Q: What does DFT (r2SCAN) give for N on P's site next to Si on Ga's site in zinc-blende GaP (space group F-43m) (charge -1)?
A: The average Bader charge of 2 P atoms 4.2 Å from the defect center is -0.80 e, the average Bader charge of 2 Ga atoms 4.6 Å from the defect center is 0.80 e and the Bader charge of one Ga atom 4.7 Å from the defect center is 0.78 e.